First-principles data

At the HSE06 hybrid DFT level, an oxygen vacancy (V_O) in the vicinity of the β-Ga2O3(-201)/amorphous SiO2 interface (1.2 Å into the β-Ga2O3 from interface 2, at a site bonded to 3 Ga + 1 Si) (remark: one site in one model; a metastable level; this method missed its lab check) shows a (+1/0) defect level above EV of β-Ga2O3 of 2.83 eV, a transition level below conduction band of β-Ga2O3 (+1/0) of 1.36 eV, a (+1/0) charge transition level above the a-SiO2 VBM of 3.20 eV and a (+1/0) charge transition level below the CBM of amorphous SiO2 of 4.27 eV.